First-principles data

Crystal, Case, Method, Remark, Result
β-Si3N4(0001) with NH2 and NH coverages of 6.0 and 6.0 nm⁻², "band of the antisymmetric N-H stretch of NH2 bonded to Si (one mode per cell) at the reacting site before the step N-H* + N-Hf(NH2)3* → (N)2Hf(NH2)2* + NH3 (earlier: HfCl4 binds at N-H and loses Cl as HCl, then NH3 replaces the grafted group's Cl with NH2, releasing HCl (three times)), simulation cell of 1.5 nm²", r2SCAN+rVV10, -, average length of the stretching bonds 1.013 angstrom; longitudinal interatomic force constant (Cartesian IFC) of the bond 41.4 eV/Å²
α-cristobalite SiO2(101) with 4.9 single silanols per nm², "band of the Mo-N stretch of N bonded to two C and Mo (3 modes per cell) at the reacting site before the step O-Mo(NMe2)3* → O-MoH(NMe2)2* + MeN=CH2 (earlier: Mo(NMe2)4 binds at O-H and loses NMe2 as HNMe2), 1.6 nm² cell", PBEsol, -, average length of the stretching bonds 1.936 angstrom
bare Ru(0001), "band of the symmetric C-H stretch of CH3 bonded to N (3 modes per cell) at the reacting site after the step Ta(NMe2)5 → Ta(NMe2)4* + NMe2*, 1.0 nm² cell", PBEsol, another conformer than in r2SCAN+rVV10; the product may have lower forms, average length of the stretching bonds 1.114 angstrom
amorphous InGaZnO4 with 6.9 OH per nm², "band of the Hf-Cl stretch of Cl bonded to Hf (the higher in wavenumber of 2 such; one mode per cell) at the reacting site before the step O-H* + O-HfCl3* → (O)2HfCl2* + HCl (earlier: HfCl4 binds at O-H and loses Cl as HCl), 1.2 nm² cell", rev-vdW-DF2, "one small patch, and a learned potential made the glass", average length of the stretching bonds 2.332 angstrom
a-HfO2 with 6.7 surface OH sites per nm², "band of the O-H stretch of hydrogen-bonded OH bonded to two Hf (one mode per cell) at the reacting site before the step O-H* + SiMe3(NMe2) → O-SiMe3* + HNMe2, simulation cell of 1.2 nm²", PBEsol, "one small patch, and a learned potential made the glass", average length of the stretching bonds 0.994 angstrom
Si(110) covered with hydrogen except at the reacting site, "band of the Ge-C stretch of CH3 bonded to Ge (one mode per cell) at the reacting site before the step CH3* + H* → CH4(g) (at two bonded surface atoms (Ge-CH3 and Ge-H)), simulation cell of 1.3 nm²", rev-vdW-DF2, -, average length of the stretching bonds 1.994 angstrom